Compound & Symmetry & Case & Theory & Remark & Result & lab value \\
\hline
Ge3 V1 & Pm$\bar{3}$n & v$_\text{V}$ (q = 0), 32-atom cell, Ge-rich & DFT-PBEsol & - & E$_f$ 1.50 eV & - \\
C2 Hf1 Nb1 & Pmmm & Ti$_\text{Hf}$, under +0.8% of biaxial strain in the (100) plane ({110} on the underlying cubic axes), 1 in 8 & PET-OMat-S (machine-learned potential) & - & energy of substitution 0.37 eV & - \\
Ag1 Co3 (111) surface & Pm$\bar{3}$m & 8.5 Å film & DFT-PBE & - & mean nearest-neighbor separation 2.471 angstrom; geometric slab thickness excluding atomic radii 7.007 angstrom; shortest interatomic distance 2.415 angstrom & - \\
Ge3 N4 & I$\bar{4}$3d & C$_\text{N}$, 1 in 16 & HSEsol & - & theoretical largest energy gap near the Fermi level 2.270 eV; theoretical highest occupied to lowest unoccupied eigenvalue gap 2.270 eV; net spin magnetisation per cell 1 μB; largest single-site spin moment (m$_{max}$) 0.408 μB & - \\
Mg2AgZn & Fm-3m & Cd substituting for Ag, 1 in 8 & DFT-PBE & doubtful & energy of substitution 0.47 eV & - \\
Co & Fm$\bar{3}$m & Mn$_\text{Co}$, 3.7% Mn & DFT-PBEsol & - & density of states N(E) averaged over approximately E$_F$ ± 0.4 eV 1.114 states/eV per atom; spin polarization near E$_F$ -57.69 %; net spin magnetisation per cell 45.55 μB; largest single-site spin moment (m$_{max}$) 2.707 μB & - \\
ordered Ge$_{0.4}$Si$_{0.6}$ (001) surface & C2/m & 10.7 Å film, hydrogen-capped & DFT-r2SCAN & - & EA 3.53 eV & - \\
KNaTaAsO6 & F-43m & - & MACE-MPA-0 (machine-learned potential) & - & heat of formation -2.11 eV per atom & - \\
Al1 B1 N2 & Pmc2$_1$ & H$_\text{i}$ (q = 0), 64-atom cell & DFT-r2SCAN & - & net spin magnetisation per cell 1 μB; largest single-site spin moment (m$_{max}$) 0.163 μB & - \\
KSbS2 & C2/c & (001) surface, 14.8 Å film & DFT-r2SCAN & - & EA 3.29 eV & - \\
InP & - & (110) film, about 8 Å thick, with As for the outermost P & DFT-r2SCAN & - & ionization energy 5.25 eV & - \\
alpha-cristobalite SiO$_2$ (100) surface & P4$_1$2$_1$2 & 10.2 Å film & optB86b-vdW & - & EA 5.18 eV & SiO2 (phase not stated): electron affinity 0.9 eV \\
BaS2 & Cmmm & (100) surface, 10.8 Å film & PBEsol+D3 & - & electron work function 3.29 eV & - \\
Bi3 Sb1 Te6 & - & V$_\text{Te}$ (q = 0) (site 1 of 6) in a sheet, 20-atom cell, from the pure elements & DFT (LDA) & - & E$_f$ 1.35 eV & - \\
Sn5C4Ge & Cm & - & rVV10 & - & density of states N(E) averaged over approximately E$_F$ ± 0.4 eV 0.228 states/eV per atom & - \\
S2 Ta1 & - & Br$_\text{S}$ in a sheet, under +1% of biaxial strain in its plane, 1 in 24 & WC & doubtful & electron work function 5.90 eV & - \\
Ni3 Ru1 (100) surface & Pmmn & 8.2 Å film & DFT-PBEsol & - & specific surface energy 2.35 J/m2 & - \\
Al1 Ga1 In1 O6 Sc1 & R3 & - & DFT-PBEsol & - & bulk modulus B 199 GPa & - \\
D022 TiAl$_3$ (100) surface & I4/mmm & 5.7 Å film & DFT-PBEsol & - & mean nearest-neighbor separation 2.698 angstrom; geometric slab thickness excluding atomic radii 3.868 angstrom; shortest interatomic distance 2.656 angstrom & - \\
C1 Hf4 N3 (11$\bar{2}$0) surface & R$\bar{3}$m & 4.8 Å film & PET-MAD-S 1.6 (machine-learned potential) & - & specific surface energy 3.29 J/m2 & - \\
NbWTe4 & P-6m2 & neutral Te vacancy (next to 3 W), 24-atom cell, from the pure elements & DFT (LDA) & doubtful: it includes the strain energy of another functional's geometry & E$_f$ 3.58 eV & - \\
ZnHfO3 & R3c & - & MACE-MPA-0+D3(BJ) (machine-learned potential) & - & bulk modulus B 127 GPa & - \\
Na1 Sb1 (001) surface & P2$_1$/c & 16.4 Å film & DFT-r2SCAN & - & theoretical E$_g$ 1.00 eV & bulk Na1 Sb1 (P21/c): band gap 0.82 eV \\
Remeika phase Ca$_3$Rh$_4$Sn$_{13}$ & - & Al$_\text{Sn}$ (12-fold site), 1 in 26 & DFT (LDA) & - & energy of substitution 0.37 eV & - \\